Calculated properties

r²SCAN gives YSc₂Al (P4/mmm) a formation energy per atom of -0.22 eV atom⁻¹.
r²SCAN predicts that Zr2CoRh (P21/m) has a magnetization M of 0.00 μB per atom.
r²SCAN+rVV10 predicts that CsCe₂Se₅ (Cmcm) has a saturation magnetization of 0.004 T and a spin polarization of the density of states at the Fermi level of -35 %.
r²SCAN gives Ti₂VZnC (P4/mmm) a V–C nearest-neighbor distance of 1.99 Å, a Ti–C nearest-neighbor distance of 2.08 Å and a Ti–Zn nearest-neighbor distance of 2.88 Å.
r²SCAN gives TiPd₄Sn (C2/m) a g(EF) of 0.53 per eV per atom.
r²SCAN predicts that Rh2PtZn3 (P-3m1) has an unscreened intraband plasma energy of 6.13 eV, a minimum Drude plasma frequency over polarization directions of 5.81 eV, a lowest plasmon excitation energy of 19.26 eV, a localised surface plasmon Q factor (−ε1/ε2) for 633 nm light of 0.10, a solar absorptance of an opaque sample of 38 % and a luminous transmittance of a 10 nm thick film of 26 %.
r²SCAN predicts that Mg3In (Pmmm) has an avg. Bader charge (Mg) of 0.76 e and an avg. Bader charge (In) of -2.28 e.
HSE gives Na2Cr2O7 (P-1) a calculated E_gap of 4.02 eV.
r²SCAN predicts that ScRhGa (Pnma) has a plasma frequency of 3.37 eV, an rms band velocity at the Fermi level of 3.34 ×10⁵ m/s, a product of electrical resistivity ρ and carrier mean free path λ of 15.5 ×10⁻¹⁶ Ω m², a lowest plasma frequency ωp of 2.68 eV, a largest intraband plasma frequency of 4.05 eV and a ρλ product along the best axis of 11.4 ×10⁻¹⁶ Ω m².
r²SCAN predicts that PrO (Fm-3m) has a ⟨V_Bader⟩(Pr) of 19.8 Å^3 and a ⟨V_Bader⟩(O) of 13.2 Å^3.
HSE predicts that Ba4In2Se2S5 (P4/mbm) has a calculated E_gap of 3.13 eV.
r²SCAN predicts that La₂MgCo (C2/m) has a plasma frequency of 2.42 eV, an rms band velocity at the Fermi level of 2.88 ×10⁵ m/s, a product of electrical resistivity ρ and carrier mean free path λ of 26.7 ×10⁻¹⁶ Ω m², a lowest plasma frequency ωp of 2.13 eV, a largest intraband plasma frequency of 2.66 eV and a ρλ product along the best axis of 22.5 ×10⁻¹⁶ Ω m².